Computed values

| compound | space group | case | functional | remark | surface energy [J/m2] |
|---|---|---|---|---|---|
| KUF$_{6}$ | R-3, rhombohedral | (11-20) facet, 11.5 Å thin film | LDA+U | doubtful: it includes the strain energy of another functional's geometry | 0.14 |